| Compound | Symmetry | Theory | Result |
|---|---|---|---|
| Pd16SbP5 | P-1, No. 2 | DFT (r2SCAN) | distance between the nearest palladium and phosphorus atoms 2.28 Å; distance between the nearest palladium and antimony atoms 2.65 Å |
| Hf2Nb3P2 | C2/m, No. 12 | DFT (r2SCAN) | distance between the nearest niobium and phosphorus atoms 2.54 Å; distance between the nearest hafnium and phosphorus atoms 2.70 Å |
| AcRhPuO6 | P312, No. 149 | r2SCAN+U | distance between the nearest rhodium and oxygen atoms 2.02 Å; distance between the nearest plutonium and oxygen atoms 2.10 Å; distance between the nearest actinium and oxygen atoms 2.51 Å |
| LaEuCuS3 | Pnma, No. 62 | DFT (r2SCAN) | distance between the nearest copper and sulfur atoms 2.31 Å; distance between the nearest lanthanum and sulfur atoms 2.90 Å; distance between the nearest europium and sulfur atoms 2.98 Å |
| PtZn5 | P-62m, No. 189 | DFT (r2SCAN) | shortest Zn–Zn bond length 2.66 Å; distance between the nearest platinum and zinc atoms 2.67 Å |
| BaZn2GaSi | I4mm, No. 107 | DFT (r2SCAN) | distance between the nearest gallium and silicon atoms 2.58 Å; distance between the nearest zinc and silicon atoms 2.60 Å; distance between the nearest barium and gallium atoms 3.39 Å |
| Mn2CoPt | P4/mmm, No. 123 | DFT (r2SCAN) | distance between the nearest manganese and cobalt atoms 2.51 Å; distance between the nearest manganese and platinum atoms 2.67 Å |
| La3Bi13Ti12O48 | P1, No. 1 | DFT (r2SCAN) | distance between the nearest titanium and oxygen atoms 1.76 Å; distance between the nearest bismuth and oxygen atoms 2.18 Å; distance between the nearest lanthanum and oxygen atoms 2.43 Å |
| Na6CdGe2 | C2/m, No. 12 | DFT (r2SCAN) | distance between the nearest cadmium and germanium atoms 2.57 Å; distance between the nearest sodium and germanium atoms 2.98 Å; shortest Na–Na bond length 3.11 Å |
| Li3Np3RuS8 | R-3m | DFT (r2SCAN) | distance between the nearest ruthenium and sulfur atoms 2.47 Å; distance between the nearest lithium and sulfur atoms 2.67 Å; distance between the nearest neptunium and sulfur atoms 2.74 Å |
| LaRh3BP | Cmcm, No. 63 | DFT (r2SCAN) | distance between the nearest rhodium and boron atoms 2.06 Å; distance between the nearest rhodium and phosphorus atoms 2.27 Å; distance between the nearest lanthanum and rhodium atoms 2.88 Å |
| Sc4Pd3Pt2 | C2/m, No. 12 | DFT (r2SCAN) | distance between the nearest scandium and palladium atoms 2.64 Å; distance between the nearest scandium and platinum atoms 2.73 Å |
| SmRhSn | P-62m | DFT (r2SCAN) | distance between the nearest rhodium and tin atoms 2.76 Å; distance between the nearest samarium and rhodium atoms 3.02 Å |
| MgMnCr2Se6 | R3 | DFT (r2SCAN) | distance between the nearest chromium and selenium atoms 2.51 Å; distance between the nearest manganese and selenium atoms 2.51 Å; distance between the nearest magnesium and selenium atoms 2.60 Å |
| CaI2·6H2O | P321, No. 150 | r2SCAN+rVV10 | distance between the nearest oxygen and hydrogen atoms 0.97 Å; distance between the nearest calcium and oxygen atoms 2.41 Å; distance between the nearest hydrogen and iodine atoms 2.58 Å |
| Sc3Au2Al | P4/mmm | DFT (r2SCAN) | distance between the nearest scandium and gold atoms 2.86 Å; distance between the nearest scandium and aluminum atoms 2.94 Å |
| C10H8Cu2N8 | P21/c, No. 14 | r2SCAN+rVV10 | distance between the nearest carbon and hydrogen atoms 1.08 Å; shortest N–N bond length 1.17 Å; distance between the nearest carbon and nitrogen atoms 1.34 Å; shortest C–C bond length 1.38 Å; distance between the nearest copper and nitrogen atoms 1.90 Å |
| YbPt2B | P6222, No. 180 | DFT (r2SCAN) | distance between the nearest platinum and boron atoms 2.09 Å; distance between the nearest ytterbium and boron atoms 2.98 Å |
| YCuSi2 | P21/m, No. 11 | DFT (r2SCAN) | distance between the nearest copper and silicon atoms 2.29 Å; distance between the nearest yttrium and silicon atoms 3.01 Å |
| BaIn6Bi2 | P4/mmm, No. 123 | r2SCAN+rVV10 | shortest Bi–Bi bond length 3.18 Å; distance between the nearest indium and bismuth atoms 3.23 Å; shortest In–In bond length 3.33 Å; distance between the nearest barium and bismuth atoms 3.69 Å |
| Ta3Ge | P42/n, No. 86 | DFT (r2SCAN) | distance between the nearest tantalum and germanium atoms 2.60 Å |
| SrCaSi3 | Cmcm, No. 63 | DFT (r2SCAN) | shortest Si–Si bond length 2.34 Å; distance between the nearest calcium and silicon atoms 3.05 Å; distance between the nearest strontium and silicon atoms 3.29 Å |
| YScZn6 | P4/mmm | DFT (r2SCAN) | distance between the nearest scandium and zinc atoms 2.73 Å; shortest Zn–Zn bond length 2.73 Å; distance between the nearest yttrium and zinc atoms 2.85 Å |
| Na2SrThTe4 | P2/m, No. 10 | r2SCAN+rVV10 | distance between the nearest thorium and tellurium atoms 3.11 Å; distance between the nearest sodium and tellurium atoms 3.17 Å; distance between the nearest strontium and tellurium atoms 3.28 Å |
| Sc2Rh5InSi2 | P4/mbm, No. 127 | DFT (r2SCAN) | distance between the nearest rhodium and silicon atoms 2.36 Å; distance between the nearest scandium and silicon atoms 2.71 Å; distance between the nearest rhodium and indium atoms 2.76 Å |
| Pd12Au3Al | P4/mmm, No. 123 | DFT (r2SCAN) | distance between the nearest palladium and aluminum atoms 2.69 Å; shortest Pd–Pd bond length 2.69 Å; distance between the nearest palladium and gold atoms 2.80 Å |
| C14H18N4 | Pc, No. 7 | r2SCAN+rVV10 | distance between the nearest hydrogen and nitrogen atoms 1.03 Å; distance between the nearest carbon and hydrogen atoms 1.08 Å; distance between the nearest carbon and nitrogen atoms 1.29 Å; shortest N–N bond length 1.37 Å; shortest C–C bond length 1.38 Å |
| Sr4ZnGa3 | Imm2, No. 44 | DFT (r2SCAN) | shortest Ga–Ga bond length 2.65 Å; distance between the nearest zinc and gallium atoms 2.68 Å; distance between the nearest strontium and zinc atoms 3.24 Å; distance between the nearest strontium and gallium atoms 3.28 Å |
| C10H11ClN3O4P | P-1, No. 2 | r2SCAN+rVV10 | distance between the nearest hydrogen and nitrogen atoms 1.03 Å; distance between the nearest carbon and hydrogen atoms 1.08 Å; shortest N–N bond length 1.12 Å; distance between the nearest carbon and oxygen atoms 1.25 Å; distance between the nearest carbon and nitrogen atoms 1.31 Å; shortest C–C bond length 1.38 Å |
| HfPd4Pt4 | I4/mmm, No. 139 | DFT (r2SCAN) | shortest Pt–Pt bond length 2.76 Å; distance between the nearest hafnium and palladium atoms 2.77 Å |
| Zr6GaTe2 | P-62m, No. 189 | DFT (r2SCAN) | distance between the nearest zirconium and gallium atoms 2.71 Å; distance between the nearest zirconium and tellurium atoms 2.93 Å |
| Hf3TaC2As2 | P3m1, No. 156 | DFT (r2SCAN) | distance between the nearest tantalum and carbon atoms 2.26 Å; distance between the nearest hafnium and carbon atoms 2.31 Å; distance between the nearest tantalum and arsenic atoms 2.65 Å; distance between the nearest hafnium and arsenic atoms 2.71 Å |